PBEsol run on MoAl5(10-10) surface (P6_322, #182), 4.2 Å slab finished: mean nearest-neighbour (NN) spacing = 2.633 angstrom, geometric slab thickness excluding atomic radii = 2.958 angstrom, closest atom–atom distance = 2.596 angstrom
PBE run on PdAg3 (I4/mmm), (100) surface, 8.2 Å film finished: mean nearest-neighbour (NN) spacing = 2.827 angstrom, geometric slab thickness excluding atomic radii = 6.199 angstrom, closest atom–atom distance = 2.791 angstrom
r2SCAN+D3(BJ) run on ordered In0.25Ga0.75Se (Cm, #8), nanosheet, 2L finished: mean nearest-neighbour (NN) spacing = 2.474 angstrom, distance between the outermost atomic planes = 13.22 angstrom, avg. interlayer spacing = 8.182 angstrom
rev-vdW-DF2 run on ordered GeSe0.5Te0.5 (P2_1/m, #11), nanosheet, 2L finished: mean nearest-neighbour (NN) spacing = 2.681 angstrom, distance between the outermost atomic planes = 20.57 angstrom